ZrIr [Pm-3m] was studied in vdW-DF3-opt2, where its formation energy equals -0.81 eV/atom.
double perovskite Ca3WO6 was studied in RPBE, where its formation energy equals -2.64 eV/atom. As measured, it has a formation enthalpy of -2933 kJ/mol (298 K).